BaGa<sub>6</sub>Mg<sub>2</sub> [Immm] by PET-OMat-S (machine-learned potential) -> bulk modulus 43 GPa
As<sub>4</sub>In<sub>7</sub>PSb<sub>2</sub> [R3m], neutral V<sub>In</sub> (site 7 of 7), 42-atom supercell, referenced to the pure elements by HSE06 (remark: doubtful: it includes the strain energy of another functional's geometry) -> defect formation energy 4.4 eV
AlP [P4<sub>2</sub>/mnm], (001) surface, 7.8 Å slab by HISS -> electron affinity 3.4 eV
L1₂-ordered AgPt<sub>3</sub> by mBEEF -> density of states within about 0.4 eV of the Fermi level 0.814 states/eV per atom
Cr<sub>3</sub>Si<sub>4</sub> [I4/mmm], (110) surface, 10.7 Å slab by PBEsol -> work function 4.5 eV
Cu<sub>2</sub>Hf<sub>2</sub>Pd [P4/mbm], (100) surface, 10.2 Å slab by HSE06 -> work function 3.6 eV
GeHf<sub>3</sub>Si<sub>2</sub>Ti<sub>3</sub> [P31m], Zr<sub>Hf</sub>, 1/9 substitution by PET-MAD-S 1.6 (machine-learned potential) -> substitution energy -0.2 eV
C<sub>2</sub>GeNb<sub>4</sub>Sb [P-6m2], (11-20) surface, 4.9 Å slab by r2SCAN -> theoretical band gap 0.0 eV
Y2NCl3 [Pbcn], neutral Cl vacancy (8-fold site), 24-atom cell by PBEsol (remark: doubtful) -> net spin moment of the cell 0.111 μB, largest spin moment on one atom 0.005 μB
Hf6Zn7 [R-3m], (10-11) surface, 8.8 Å film by vdW-DF3-opt2 -> density of states within about 0.2 eV of the Fermi level 1.009 states/eV per atom
CuPd<sub>2</sub>V, (110) slab, t ≈ 8 Å, outermost Cu atoms replaced with Ni by PBEsol -> theoretical band gap 0.0 eV
CuScSrTe<sub>3</sub> [P2<sub>1</sub>/m], (010) surface, 6.3 Å slab by HSE06 -> electron affinity 3.5 eV
TiNbO4 [I41md], (110) surface, 7.1 Å film by LDA -> density of states within about 0.2 eV of the Fermi level 0.309 states/eV per atom
GeK<sub>2</sub>MgSe<sub>4</sub>, (100) slab, thickness ≈ 12 Å, indices referred to the ordered cell by HLE17 -> theoretical smallest direct gap 2.307 eV
Ga<sub>2</sub>InLa<sub>4</sub> [R-3m], (10-11) surface, 8.9 Å slab by r²SCAN+SOC -> density of states within about 0.2 eV of the Fermi level 0.728 states/eV per atom
BaInZn [C2/m], neutral Zn<sub>i</sub>, 24-atom supercell by r2SCAN -> largest shift of a host atom 0.990 Å
Cl<sub>5</sub>Cs<sub>2</sub>IrO [Cmcm], (001) surface, 17.3 Å slab by r2SCAN -> largest spin moment on one atom 0.842 μB
AgAu5Cu10 [Immm] by PBEsol+D3(BJ) -> density of states within about 0.4 eV of the Fermi level 0.261 states/eV per atom
Ir<sub>5</sub>Sn<sub>7</sub> [I4mm], Ru<sub>Ir</sub> (9-fold site), 1/15 substitution by r2SCAN -> density of states within about 0.4 eV of the Fermi level 0.379 states/eV per atom
AlTa [I4<sub>1</sub>/amd], (101) surface, 10.7 Å slab by HSE03 -> theoretical band gap 0.0 eV [measured: bulk AlTa (phase not stated): band gap = 0 eV (metallic, no gap)]
BiPd<sub>6</sub>Zr [P4/mmm], Sb<sub>Bi</sub>, 1/4 substitution by HSE06 -> substitution energy -0.5 eV
Mo<sub>4</sub>Nb<sub>2</sub>TaW [P2/m] by r2SCAN -> energy of formation -0.1 eV per atom
B<sub>2</sub>Mo<sub>2</sub>Ta [P4/mbm], (100) surface, 12.1 Å slab by r2SCAN -> work function 4.4 eV
lacunar spinel GaSe<sub>8</sub>V<sub>4</sub> [F-43m], (001) surface, 5.0 Å slab by PBEsol -> ionization potential 5.0 eV
Bi<sub>4</sub>HfNbSi<sub>4</sub>Zr<sub>2</sub> [I4mm] by r2SCAN -> density of states within about 0.4 eV of the Fermi level 0.366 states/eV per atom, energy of mixing from ZrNbSi2Bi2 and ZrHfSi2Bi2 in the P4mm structure 1.560 meV/atom
enargite AsCu<sub>3</sub>S<sub>4</sub>, Zn<sub>As</sub>, 1/4 substitution by PBEsol -> density of states within about 0.4 eV of the Fermi level 0.410 states/eV per atom
Ag<sub>3</sub>AsO<sub>4</sub> [P-43n], Al<sub>Ag</sub>, 16.7% Al-doped by PBEsol (remark: doubtful: the average over energy may be far from the value at the Fermi level itself, and can even change the other way) -> density of states within about 0.4 eV of the Fermi level 0.284 states/eV per atom
Se<sub>3</sub>Sn<sub>2</sub> [P-3m1], nanosheet, 2 layers thick by HSE06+D3(BJ) -> work function 5.0 eV
BaSr<sub>2</sub>Zn<sub>4</sub> [Immm] by PBEsol -> elastic Debye temperature 161.6 K
InGa3Al3N7 [R3m], neutral Al vacancy (site 1 of 3), 42-atom cell by r²SCAN50 -> theoretical gap between filled and empty levels 3.000 eV, net spin moment of the cell 3 μB, largest spin moment on one atom 0.713 μB
GeNiY [Pnma] by PBEsol -> density of states within about 0.4 eV of the Fermi level 0.574 states/eV per atom
Ru2CoCu [P-6m2], (11-20) surface, 5.2 Å film by LDA (remark: doubtful: it includes the strain energy of another functional's geometry) -> surface energy 3.4 J/m²